[hybrid DFT (HSE06)] oxygen vacancy near the a-La2O3/a-HfO2 interface, layer: amorphous HfO2, distance from interface 1: 0.5 Å, bonded atoms: 2 Hf + 2 La (remark: one site in one model; this method missed its lab check): thermodynamic transition level ε(+1/0) relative to the valence band maximum of amorphous La2O3 = 3.62 eV, depth of the (+1/0) defect level below the conduction band edge of amorphous La2O3 = 1.10 eV, thermodynamic transition level ε(+1/0) relative to the valence band maximum of amorphous HfO2 = 4.30 eV, depth of the (+1/0) defect level below the conduction band edge of amorphous HfO2 = 1.25 eV
[TASK] oxygen vacancy near the a-La2O3/a-SiO2 interface, interface 2, depth 1.5 Å into a-La2O3, 4 lanthanum neighbors (remark: one site in one model; a metastable level in HSE06; a nearby site is lower; a lower state of another sort isn't counted; not converged with the cell's size; a lower structure may be missing; the same calculation in HSE06 missed its lab check): thermodynamic transition level ε(+2/0) relative to the valence band maximum of amorphous La2O3 = 3.22 eV